{"formula": "orthorhombic CaBe2O3", "sg": "Aea2, orthorhombic", "xc": "r²SCAN", "calculated band gap [eV]": 5.3}
{"formula": "rhombohedral Mg3Ni4O8", "sg": "R-3m, rhombohedral", "xc": "r²SCAN+U", "calculated band gap [eV]": 1.4}
{"formula": "hexagonal Y3Ni2RhGa3", "sg": "P-62m, hexagonal", "case": "ISPIN = 1", "xc": "r²SCAN", "calculated band gap [eV]": 0.0}
{"formula": "triclinic K6TlP3", "sg": "P1, triclinic", "xc": "HSE", "calculated band gap [eV]": 1.4}